Calculations on wurtzite ZnTe (space group P63mc) with SevenNet-l3i5 (machine-learned potential) yield an elastic stiffness constant C44 of 15.88 GPa, a Poisson's ratio (Hill) of 0.316, a vL (polycrystal) of 3.565 km s⁻¹, a transverse acoustic velocity vT in polycrystalline form of 1.849 km s⁻¹ and a ΘD (elastic) of 199.0 K. In experiments on ZnTe (F-43m), the Poisson's ratio is 0.3, the longitudinal speed of sound is 3.8 km/s (298 K) and the Debye temperature is 223 K. With MACE-MPA-0 (machine-learned potential), we obtain for rhombohedral YGa5Al2O12 (space group R3) an elastic stiffness constant C44 of 73.36 GPa, a Poisson's ratio (Hill) of 0.312, a vL (polycrystal) of 7.324 km s⁻¹, a transverse acoustic velocity vT in polycrystalline form of 3.825 km s⁻¹ and a ΘD (elastic) of 587.1 K. Calculations on tetragonal BAlP2 (space group P-4m2) with MACE-MPA-0 (machine-learned potential) yield an elastic stiffness constant C44 of 56.02 GPa. Calculations on Sn3S2Se (space group P-3m1) with DFT (r2SCAN) yield an elastic stiffness constant C44 of 48.25 GPa, a Poisson's ratio (Hill) of 0.262, a vL (polycrystal) of 4.251 km s⁻¹, a transverse acoustic velocity vT in polycrystalline form of 2.414 km s⁻¹ and a ΘD (elastic) of 271.8 K.